Simulation summary

* ordered CdS0.5Se0.5 (space group P-4m2, tetragonal), -2.4% biaxial strain parallel to (001), zero out-of-plane strain: Stillinger-Weber (force field) energy difference ΔE with respect to the unstrained lattice 13.15 meV/atom, average of the two in-plane principal stresses (tension taken as positive) -3.493 GPa
* InGaAlP3 (space group P3m1, trigonal), uniaxial strain ∥ [0001]: +2.4%: PET-OMAD-S+D3(BJ) (machine-learned potential) energy difference ΔE with respect to the unstrained lattice 5.051 meV/atom, applied uniaxial stress (σ > 0 for tension) 3.169 GPa
* zinc-blende AlSb, uniaxial strain ∥ [110]: +3%: MACE-MPA-0 (machine-learned potential) energy difference ΔE with respect to the unstrained lattice 5.432 meV/atom, applied uniaxial stress (σ > 0 for tension) 1.913 GPa
* graphite (C) (space group P63/mmc, hexagonal), +1.5% biaxial strain parallel to (0001), zero out-of-plane strain: rev-vdW-DF2 energy difference ΔE with respect to the unstrained lattice 14.25 meV/atom, average of the two in-plane principal stresses (tension taken as positive) 17.41 GPa
* ZrSiC2 (space group P3m1, trigonal), uniaxial strain ∥ [11-20]: -1.2%: r2SCAN energy difference ΔE with respect to the unstrained lattice 1.296 meV/atom, applied uniaxial stress (σ > 0 for tension) -2.585 GPa
* ordered Si0.5Ge0.25Sn0.25 (space group Pmm2, orthorhombic), biaxial ε∥ = +1.5%, (001) plane: GFN1-xTB (tight binding) energy difference ΔE with respect to the unstrained lattice 2.897 meV/atom, average of the two in-plane principal stresses (tension taken as positive) 1.275 GPa
* ordered Si0.5Ge0.5 (space group P-6m2, hexagonal), biaxial ε∥ = -3.6%, (10-10) plane: WC energy difference ΔE with respect to the unstrained lattice 34.20 meV/atom, average of the two in-plane principal stresses (tension taken as positive) -7.278 GPa
* matlockite-type CaFCl, biaxial ε∥ = +1.5%, (001) plane: optB88-vdW energy difference ΔE with respect to the unstrained lattice 2.231 meV/atom, average of the two in-plane principal stresses (tension taken as positive) 1.344 GPa